Calculated properties

Task: estimate the LAK with a full core hole on r2SCAN geometries result for an O atom (neighbours Zn at 2.09 Å (which has 3 O), In at 2.10 Å (6 O), In at 2.25 Å (5 O), In at 2.33 Å (6 O); 2.57 Å from the defect) at an O vacancy (charge 0; the missing O was bonded to 1 In, 1 Ga and 2 Zn; nearest metals Zn at 1.5 Å, Ga at 2.0 Å, Zn at 2.3 Å, In at 2.9 Å and Ga at 3.3 Å) in amorphous-phase InGaZnO₄ (broadened by 1 eV, energy scale aligned to the experimental peak of ZnO) (remark: not checked against measurements; a learned potential made the glass).
Answer: σ_peak (O K-edge absorption, 1st of 3 peaks) 0.95 Mb, O K-edge XANES peak height (absolute cross section, 2nd of 3 peaks) 0.93 Mb and O K-edge XANES peak cross-section (peak 3 of 3) 0.57 Mb